Relaxed structures from a DFT study of interstitial Li at the P core of the 90° Shockley partial in GaP (F-43m)

They can include metastable forms and reference structures, such as a clean host or a free molecule. Learned potentials proposed many of the starting structures, and made any amorphous part.

The defect in the dipole's cell (Ga288LiP288, net moment 1 μB), relaxed in r2SCAN:
577
Lattice="18.8726 -18.9398 0.0166 21.1277 18.9398 -0.0294 0 0 15.4207" pbc="T T T"
P 19.665 -16.158 0.017
Ga 21.896 -15.365 0.016
P 15.069 -13.01 0.018
P 21.746 -13.013 0.009
Ga 17.299 -12.216 0.017
P 10.555 -9.859 0.024
P 17.272 -9.853 0.01
Ga 19.505 -9.069 0.006
P 19.539 -6.706 0.003
Ga 28.35 -5.988 0.011
Ga 8.263 -5.877 0.018
P 28.389 -3.639 -0.005
P 34.809 -3.609 0.012
P 8.175 -3.517 0.016
Ga 3.66 -2.772 0.017
Ga 17.494 -2.754 -0.004
P 17.832 -0.405 -0.004
Ga 1.113 0.373 0.026
P 34.06 2.712 0.013
P 20.335 2.76 -0.01
Ga 16.005 3.61 -0.004
Ga 36.263 3.571 0.001
P 22.682 5.922 -0.007
P 29.428 5.862 0.029
P 16.072 5.952 0.001
Ga 18.276 6.725 -0.006
Ga 24.922 6.702 -0.002
Ga 31.672 6.686 0.008
P 18.292 9.079 0
P 24.954 9.07 -0.002
Ga 13.874 9.824 0.021
Ga 20.501 9.868 -0.007
Ga 27.19 9.863 0.01
P 20.459 12.231 -0.007
P 27.163 12.233 -0.004
Ga 16.033 12.977 0
Ga 22.675 13.017 -0.01
P 22.564 15.383 -0.016
Ga 18.108 16.158 -0.01
P 3.332 -0.408 0.071
Ga 7.598 0.391 0.05
Ga 29.417 3.47 0.075
P 13.842 12.171 0.06
Ga 30.585 -2.887 0.171
Ga 13.389 0.589 0.23
P 31.091 -0.639 0.579
Ga 11.166 0.585 1.293
P 11.771 -3.428 1.789
P 33.325 -0.51 1.808
Ga 23.407 0.403 1.847
P 10.554 2.83 1.824
P 18.426 -13 1.943
P 25.042 -12.981 1.913
Ga 13.901 -12.253 1.949
Ga 20.65 -12.221 1.94
P 13.906 -9.867 1.936
P 20.609 -9.863 1.931
P 27.217 -9.861 1.91
Ga 16.149 -9.066 1.94
Ga 22.825 -9.07 1.929
Ga 29.439 -9.136 1.923
P 29.429 -6.804 1.925
P 16.191 -6.695 1.94
P 22.848 -6.714 1.925
P 9.447 -6.63 1.941
Ga 18.439 -5.912 1.933
Ga 25.065 -5.942 1.92
Ga 11.707 -5.814 1.875
P 25.152 -3.581 1.914
P 18.567 -3.548 1.934
Ga 27.365 -2.829 1.918
Ga 14.123 -2.696 1.901
Ga 20.815 -2.748 1.918
P 27.663 -0.468 1.86
P 21.142 -0.395 1.9
Ga 16.833 0.398 1.947
P 4.078 2.761 1.933
P 17.042 2.761 1.922
P 23.697 2.757 1.903
Ga 25.979 3.517 1.908
Ga 6.251 3.613 1.892
Ga 19.255 3.558 1.921
Ga 12.717 3.671 1.895
P 32.788 5.831 1.928
P 19.359 5.92 1.922
P 26.054 5.894 1.919
P 12.764 5.998 1.92
Ga 8.371 6.742 1.871
Ga 14.978 6.721 1.928
Ga 21.578 6.716 1.921
P 14.981 9.064 1.943
P 21.61 9.08 1.922
P 28.332 9.065 1.937
Ga 17.182 9.853 1.927
Ga 23.836 9.872 1.923
P 17.14 12.208 1.928
P 23.808 12.24 1.921
Ga 19.338 13.003 1.922
Ga 26.039 13.042 1.926
P 19.228 15.366 1.915
Ga 21.422 16.162 1.911
P 21.108 18.539 1.913
P 16.32 -16.181 1.965
Ga 18.553 -15.346 1.98
Ga 9.436 -9.026 1.954
Ga 31.618 -6.021 2.026
P 4.825 -3.532 1.955
Ga 33.734 -2.817 1.95
Ga 7.06 -2.686 1.982
P 14.636 -0.382 1.974
Ga 37.714 0.342 2.016
Ga 4.464 0.406 1.995
P 30.49 2.635 2.045
Ga 32.834 3.419 1.952
Ga 28.309 6.672 1.961
P 31.577 -3.685 2.123
P 6.743 -0.329 2.102
Ga 29.842 0.331 2.287
P 11.316 -0.349 3.52
Ga 26.583 0.379 3.74
Ga 34.388 0.375 3.729
Ga 26.117 -9.112 3.842
P 26.113 -6.773 3.847
P 12.81 -6.632 3.835
Ga 28.334 -6.087 3.85
P 28.327 -3.768 3.832
P 21.885 -3.556 3.845
Ga 24.11 -2.769 3.838
Ga 10.756 -2.641 3.769
P 24.378 -0.411 3.816
P 13.744 2.765 3.81
P 20.347 2.762 3.844
P 7.284 2.887 3.841
Ga 15.951 3.546 3.844
Ga 22.589 3.557 3.834
Ga 9.482 3.657 3.769
P 22.694 5.924 3.842
P 9.467 5.995 3.792
Ga 11.673 6.746 3.845
Ga 18.255 6.697 3.848
Ga 24.934 6.713 3.843
P 11.663 9.08 3.85
P 24.974 9.089 3.846
Ga 20.491 9.855 3.85
P 20.452 12.217 3.848
P 27.217 12.29 3.849
Ga 22.665 13.009 3.846
P 22.55 15.372 3.841
P 19.656 -16.175 3.886
Ga 21.862 -15.372 3.879
P 15.073 -13.015 3.869
P 21.747 -13.018 3.866
Ga 17.302 -12.219 3.874
Ga 23.953 -12.226 3.856
P 10.555 -9.866 3.876
P 17.276 -9.858 3.863
P 23.907 -9.876 3.853
Ga 19.507 -9.072 3.86
Ga 12.787 -9.024 3.856
P 19.543 -6.711 3.856
Ga 15.077 -5.871 3.865
Ga 21.767 -5.916 3.851
Ga 8.335 -5.771 3.874
P 34.829 -3.614 3.87
P 15.176 -3.502 3.872
P 8.357 -3.358 3.878
Ga 3.634 -2.768 3.871
Ga 17.467 -2.737 3.86
P 3.304 -0.406 3.869
P 17.825 -0.39 3.908
P 36.657 -0.44 3.894
Ga 1.08 0.403 3.859
Ga 13.528 0.387 3.884
Ga 20.079 0.404 3.857
P 27.072 2.71 3.861
P 34.062 2.731 3.861
Ga 36.28 3.565 3.871
P 29.425 5.849 3.911
P 16.044 5.908 3.853
Ga 31.673 6.677 3.859
P 18.28 9.057 3.85
Ga 13.881 9.813 3.875
Ga 27.214 9.9 3.857
P 13.859 12.15 3.909
Ga 16.039 12.973 3.862
Ga 18.125 16.142 3.854
Ga 29.405 3.452 3.964
Ga 30.447 -2.917 4.06
Ga 7.733 0.58 4.103
P 29.885 -0.611 4.594
Ga 9.952 0.576 5.166
P 27.812 -0.605 5.489
Ga 27.345 -2.911 5.742
P 33.451 -0.453 5.699
P 10.523 2.823 5.679
Ga 12.726 3.576 5.745
Ga 8.375 6.734 5.735
P 16.315 -16.176 5.807
Ga 18.532 -15.37 5.809
P 18.424 -13.012 5.799
P 25.041 -12.98 5.795
Ga 13.94 -12.21 5.797
Ga 20.644 -12.225 5.795
P 20.606 -9.866 5.789
P 27.22 -9.861 5.771
P 13.923 -9.838 5.781
Ga 16.163 -9.055 5.788
Ga 22.821 -9.074 5.779
Ga 29.435 -9.116 5.795
Ga 9.435 -9.029 5.801
P 29.428 -6.78 5.799
P 16.203 -6.692 5.78
P 22.843 -6.72 5.779
P 9.446 -6.634 5.8
Ga 25.061 -5.96 5.774
Ga 18.447 -5.912 5.782
Ga 11.703 -5.816 5.781
P 4.8 -3.556 5.79
P 18.575 -3.552 5.776
P 25.133 -3.607 5.771
P 11.757 -3.426 5.778
Ga 20.82 -2.752 5.774
Ga 33.732 -2.82 5.785
Ga 7.019 -2.699 5.786
Ga 14.08 -2.675 5.821
P 21.143 -0.4 5.78
Ga 4.296 0.397 5.83
Ga 16.68 0.405 5.828
Ga 23.37 0.417 5.757
Ga 37.797 0.406 5.767
P 4.069 2.766 5.791
P 17.022 2.758 5.777
P 23.678 2.769 5.77
Ga 19.248 3.548 5.769
Ga 32.923 3.545 5.808
Ga 6.249 3.612 5.79
Ga 25.945 3.551 5.761
P 12.752 5.931 5.758
P 19.354 5.913 5.775
P 26.041 5.917 5.778
P 32.838 5.913 5.787
Ga 14.961 6.697 5.782
Ga 21.577 6.706 5.77
Ga 28.295 6.696 5.811
P 14.975 9.046 5.799
P 21.608 9.07 5.775
P 28.327 9.08 5.79
Ga 17.181 9.832 5.779
Ga 23.834 9.859 5.774
P 17.148 12.185 5.778
P 23.8 12.225 5.772
Ga 19.344 12.996 5.78
Ga 26.027 13.025 5.77
P 19.241 15.357 5.778
Ga 21.433 16.17 5.775
P 21.163 18.539 5.771
Ga 31.633 -6.035 5.851
P 31.602 -3.694 5.921
P 6.482 -0.384 5.859
P 14.385 -0.324 5.939
P 30.69 2.697 5.909
Ga 31.298 0.396 6.185
P 9.795 -0.374 7.373
Ga 10.401 -2.667 7.618
P 24.534 -0.406 7.616
Ga 26.84 0.386 7.55
Ga 34.529 0.369 7.59
Ga 9.497 3.627 7.623
P 19.648 -16.175 7.733
Ga 21.852 -15.373 7.729
P 15.07 -13.009 7.727
P 21.752 -13.012 7.721
Ga 17.301 -12.214 7.725
Ga 23.949 -12.187 7.71
P 10.554 -9.854 7.733
P 17.274 -9.851 7.72
P 23.92 -9.838 7.708
Ga 19.505 -9.066 7.716
Ga 26.138 -9.072 7.697
Ga 12.796 -9.047 7.712
P 12.837 -6.671 7.689
P 19.541 -6.704 7.714
P 26.156 -6.718 7.704
Ga 28.373 -5.963 7.719
Ga 8.261 -5.875 7.728
Ga 15.096 -5.897 7.71
Ga 21.77 -5.913 7.707
P 28.434 -3.596 7.709
P 34.826 -3.644 7.704
P 8.174 -3.515 7.726
P 15.223 -3.538 7.704
P 21.892 -3.548 7.703
Ga 3.658 -2.758 7.733
Ga 17.492 -2.753 7.707
Ga 24.122 -2.754 7.69
P 17.829 -0.405 7.707
P 36.741 -0.424 7.683
Ga 20.058 0.407 7.689
P 27.109 2.733 7.661
P 34.078 2.715 7.723
P 7.336 2.774 7.695
P 20.333 2.762 7.701
P 13.813 2.886 7.699
Ga 16.004 3.609 7.705
Ga 22.574 3.563 7.696
Ga 36.299 3.568 7.709
P 22.68 5.924 7.704
P 29.428 5.864 7.736
P 9.463 5.967 7.657
P 16.072 5.951 7.71
Ga 11.674 6.711 7.683
Ga 18.276 6.723 7.705
Ga 24.921 6.704 7.708
Ga 31.671 6.693 7.712
P 11.667 9.049 7.692
P 18.292 9.076 7.71
P 24.952 9.071 7.708
Ga 13.874 9.814 7.728
Ga 20.503 9.862 7.705
Ga 27.188 9.865 7.718
P 20.464 12.221 7.706
P 27.162 12.234 7.706
Ga 16.043 12.947 7.702
Ga 22.677 13.015 7.704
P 22.569 15.377 7.701
Ga 18.118 16.145 7.698
P 3.316 -0.402 7.795
Ga 1.08 0.401 7.755
Ga 7.594 0.39 7.762
Ga 29.417 3.473 7.778
P 13.846 12.16 7.766
Ga 30.656 -2.895 7.908
Ga 13.388 0.587 7.94
P 31.255 -0.6 8.429
Ga 11.165 0.584 9.003
P 33.307 -0.599 9.364
P 11.77 -3.427 9.499
P 27.683 -0.462 9.543
P 10.555 2.829 9.534
P 18.427 -13.007 9.649
P 25.042 -12.982 9.623
Ga 20.647 -12.219 9.644
P 13.905 -9.864 9.646
P 20.611 -9.861 9.64
P 27.216 -9.862 9.62
Ga 16.149 -9.064 9.648
Ga 22.826 -9.067 9.637
Ga 29.438 -9.143 9.632
P 29.426 -6.809 9.635
P 16.191 -6.693 9.65
P 22.853 -6.711 9.634
Ga 18.438 -5.911 9.642
Ga 25.07 -5.938 9.628
Ga 11.707 -5.813 9.585
P 25.159 -3.576 9.619
P 18.566 -3.547 9.644
Ga 33.74 -2.922 9.643
Ga 27.373 -2.824 9.627
Ga 14.122 -2.695 9.612
Ga 20.813 -2.747 9.627
P 21.14 -0.394 9.609
Ga 23.404 0.406 9.555
Ga 37.754 0.409 9.613
P 4.078 2.763 9.636
P 17.041 2.762 9.633
P 23.696 2.759 9.612
Ga 32.825 3.435 9.641
Ga 25.977 3.52 9.617
Ga 6.248 3.612 9.601
Ga 19.255 3.559 9.633
Ga 12.717 3.67 9.605
P 32.787 5.84 9.632
P 19.358 5.921 9.634
P 26.052 5.896 9.628
P 12.763 5.996 9.63
Ga 8.37 6.74 9.581
Ga 14.978 6.717 9.638
Ga 21.578 6.715 9.634
P 21.611 9.079 9.636
P 28.331 9.067 9.645
Ga 17.183 9.846 9.64
Ga 23.836 9.871 9.636
P 17.141 12.2 9.643
P 23.809 12.239 9.635
Ga 19.34 12.994 9.632
Ga 26.039 13.042 9.638
P 19.23 15.354 9.623
Ga 21.421 16.164 9.624
P 21.105 18.529 9.632
P 16.325 -16.171 9.653
Ga 18.54 -15.363 9.652
Ga 13.904 -12.249 9.651
Ga 9.435 -9.024 9.664
P 9.447 -6.629 9.651
Ga 31.622 -6.061 9.737
P 4.825 -3.531 9.666
Ga 7.059 -2.685 9.694
P 14.636 -0.382 9.685
Ga 4.46 0.407 9.701
Ga 16.832 0.398 9.658
Ga 28.307 6.676 9.667
P 14.981 9.059 9.652
P 6.741 -0.329 9.816
P 30.481 2.653 9.758
P 31.578 -3.724 9.857
Ga 29.837 0.358 10.038
P 11.317 -0.35 11.231
P 36.55 -0.444 11.44
Ga 26.594 0.376 11.438
P 12.81 -6.631 11.546
P 28.319 -3.774 11.541
Ga 24.108 -2.768 11.542
Ga 10.757 -2.641 11.48
P 24.385 -0.41 11.517
Ga 34.248 0.377 11.458
P 13.744 2.765 11.521
P 7.286 2.886 11.548
Ga 22.59 3.556 11.546
Ga 36.27 3.56 11.513
Ga 9.483 3.656 11.478
P 9.467 5.993 11.502
Ga 18.105 16.139 11.539
P 19.657 -16.174 11.572
Ga 21.863 -15.371 11.577
P 15.063 -13.02 11.578
P 21.746 -13.018 11.572
Ga 17.297 -12.222 11.568
Ga 23.953 -12.227 11.564
P 10.554 -9.864 11.585
P 17.273 -9.861 11.571
P 23.906 -9.877 11.563
Ga 19.505 -9.074 11.567
Ga 26.115 -9.114 11.553
Ga 12.787 -9.024 11.567
P 26.11 -6.775 11.556
P 19.542 -6.713 11.564
Ga 28.331 -6.093 11.561
Ga 15.077 -5.871 11.576
Ga 21.767 -5.917 11.559
Ga 8.336 -5.772 11.585
P 21.884 -3.556 11.551
P 34.814 -3.62 11.599
P 15.176 -3.502 11.582
P 8.358 -3.359 11.588
Ga 3.632 -2.768 11.581
Ga 17.468 -2.737 11.57
P 3.296 -0.407 11.58
P 17.826 -0.39 11.619
Ga 1.07 0.403 11.563
Ga 13.528 0.388 11.595
Ga 20.08 0.404 11.568
P 27.07 2.711 11.569
P 34.035 2.734 11.554
P 20.348 2.762 11.555
Ga 15.951 3.547 11.555
P 16.043 5.908 11.565
P 22.694 5.923 11.554
P 29.42 5.862 11.619
Ga 11.672 6.742 11.555
Ga 18.254 6.698 11.561
Ga 24.935 6.711 11.555
Ga 31.671 6.68 11.567
P 11.661 9.076 11.56
P 18.279 9.058 11.566
P 24.974 9.088 11.558
Ga 13.881 9.801 11.588
Ga 20.49 9.855 11.563
Ga 27.215 9.899 11.567
P 13.858 12.134 11.626
P 20.451 12.217 11.563
P 27.218 12.289 11.559
Ga 16.034 12.962 11.577
Ga 22.664 13.009 11.559
P 22.548 15.373 11.554
Ga 29.394 3.472 11.678
Ga 30.437 -2.927 11.782
Ga 7.738 0.58 11.811
P 29.858 -0.617 12.274
Ga 9.954 0.577 12.876
P 27.8 -0.618 13.196
Ga 37.657 0.34 13.341
P 33.387 -0.45 13.445
P 10.524 2.824 13.39
Ga 8.374 6.731 13.445
P 16.294 -16.181 13.486
Ga 18.542 -15.352 13.473
P 18.416 -13.006 13.504
P 25.04 -12.982 13.504
Ga 13.934 -12.214 13.505
Ga 20.643 -12.227 13.498
P 20.602 -9.869 13.498
P 27.216 -9.866 13.481
P 13.921 -9.842 13.492
Ga 16.162 -9.058 13.497
Ga 22.817 -9.078 13.488
Ga 29.432 -9.123 13.505
Ga 9.436 -9.031 13.513
P 29.42 -6.789 13.511
P 16.203 -6.695 13.49
P 22.837 -6.724 13.488
P 9.447 -6.635 13.511
Ga 25.054 -5.966 13.484
Ga 18.447 -5.913 13.491
Ga 11.704 -5.817 13.492
P 4.802 -3.558 13.497
P 18.576 -3.553 13.486
P 25.119 -3.613 13.476
P 11.758 -3.426 13.489
Ga 27.329 -2.925 13.452
Ga 20.822 -2.753 13.483
Ga 33.702 -2.812 13.513
Ga 7.022 -2.701 13.496
Ga 14.081 -2.675 13.532
P 21.15 -0.401 13.488
Ga 4.306 0.397 13.525
Ga 16.681 0.405 13.54
Ga 23.38 0.414 13.466
P 4.072 2.764 13.49
P 17.022 2.758 13.488
P 23.68 2.766 13.481
Ga 19.249 3.547 13.48
Ga 25.946 3.546 13.475
Ga 32.902 3.541 13.52
Ga 6.255 3.612 13.497
Ga 12.726 3.577 13.456
P 12.752 5.933 13.469
P 19.354 5.913 13.486
P 26.043 5.914 13.49
P 32.834 5.909 13.495
Ga 14.961 6.697 13.495
Ga 21.577 6.705 13.482
Ga 28.295 6.697 13.526
P 14.975 9.046 13.514
P 21.608 9.07 13.487
P 28.327 9.08 13.502
Ga 17.178 9.839 13.494
Ga 23.834 9.858 13.486
P 17.141 12.195 13.499
P 23.8 12.225 13.483
Ga 19.335 13.007 13.487
Ga 26.029 13.022 13.48
P 19.223 15.376 13.479
Ga 21.419 16.173 13.479
P 21.098 18.551 13.46
Ga 31.624 -6.043 13.562
P 31.581 -3.709 13.636
P 6.488 -0.385 13.568
P 30.668 2.707 13.609
P 14.386 -0.324 13.65
Ga 31.194 0.395 13.898
P 9.797 -0.374 15.082
Ga 10.402 -2.667 15.328
P 24.539 -0.41 15.328
Ga 26.851 0.378 15.272
Ga 9.498 3.628 15.334
Li 17.488 -17.294 15.414
Ga 23.948 -12.191 15.42
P 23.912 -9.846 15.418
Ga 26.129 -9.084 15.408
Ga 12.796 -9.049 15.424
P 12.838 -6.672 15.4
P 26.137 -6.736 15.414
Ga 15.097 -5.898 15.421
Ga 21.768 -5.915 15.418
P 21.89 -3.551 15.414
P 15.225 -3.539 15.415
Ga 24.121 -2.757 15.403
P 36.72 -0.398 15.397
Ga 20.063 0.405 15.399
Ga 34.468 0.353 15.385
P 27.111 2.728 15.375
P 7.336 2.775 15.405
P 13.814 2.887 15.41
Ga 22.576 3.56 15.407
P 9.463 5.969 15.367
Ga 11.675 6.714 15.395
P 11.667 9.052 15.404
